Simulation summary

hydroxylated anatase TiO2(001) surface (4.7 terminal OH/nm²), Ti atom (in C8H19O3Ti; bonded to 3 O, and to 2 O of the surface) of the adsorbed product of the step O-Ti(OtBu)3* + H2O → O-Ti(OH)(OtBu)2* + tBuOH (earlier: Ti(OtBu)4 binds at O-H and loses OtBu as tBuOH), surface coverage 0.78 nm⁻² by HSE06 ΔSCF on r2SCAN+rVV10 geometries (remark: not checked against measurements; the real surface's full reconstruction is left out; the product may have lower forms; less sure for a transition metal in a compound) -> core-level Ti 2p3/2 binding-energy shift (relative to Ti bonded to 4 O in gaseous Ti(OtBu)4) 0.79 eV